Simulation summary

[PBEsol] Y2AlGaO6 (P21/c): formation energy = -3.1 eV/atom
[LDA] Ga3Al2Bi3Sb2 (C2, #5): formation energy = -0.1 eV/atom
[HSE06] Zr3CN2 (Immm) (remark: doubtful: it includes the strain energy of another functional's geometry): formation energy = -1.6 eV/atom
[r²SCAN] Mg3PCl3 (Pm, #6): formation energy = -1.6 eV/atom
[r2SCAN+D3(BJ)] Ti2Mo2S5Te3 (P3m1, #156): formation energy = -0.9 eV/atom
[PBEsol] MnSTe (F-43m): formation energy = -0.6 eV/atom
[PBEsol] MoCo2 (Fd-3m): formation energy = 0.0 eV/atom
[LDA+SOC] Hf2GaB6 (P6/mmm): formation energy = -0.5 eV/atom
[HSE06] Sr3LaO4 (C2/m, #12): formation energy = -2.7 eV/atom
[LDA] Zn5Se2S2Te (Imm2, #44) (remark: doubtful: it includes the strain energy of another functional's geometry): formation energy = -0.7 eV/atom
[r2SCAN-L] Na2TlAsSe4 (I-42m, #121): formation energy = -0.6 eV/atom
[PET-OMat-S (machine-learned potential)] Cu10CoNi (I4/mmm, #139): formation energy = 0.0 eV/atom
[PBEsol] Al2C (P-3m1, #164): formation energy = 0.3 eV/atom
[r2SCAN+D3(BJ)-ATM] ilmenite cadmium metastannate (R-3, #148): formation energy = -1.7 eV/atom
[r²SCAN] Ti4NiPd (Cmmm, #65): formation energy = -0.4 eV/atom
[rVV10] ZrReSeTe3 (P3m1, #156): formation energy = -0.4 eV/atom
[vdW-DF3-opt1] BaRu2GeAs (I4mm): formation energy = -0.6 eV/atom
[LDA] TaGa2Al (I4/mmm, #139): formation energy = -0.2 eV/atom
[HSE06] KRbH2F4 (I422, #97): formation energy = -2.3 eV/atom
[MACE-MPA-0 (machine-learned potential)] Y2OsAgC (P4/mmm, #123): formation energy = -0.4 eV/atom
[HSE06] CdAgGaSe2S (P1, #1): formation energy = -0.6 eV/atom
[r²SCAN] SrMgAg2Zn2 (P-3m1, #164): formation energy = -0.2 eV/atom
[r2SCAN+D4] Sr3InPO3 (P6_3/mmc, #194): formation energy = -1.8 eV/atom
[r²SCAN] Mo2RhCu (P4/mmm, #123): formation energy = 0.1 eV/atom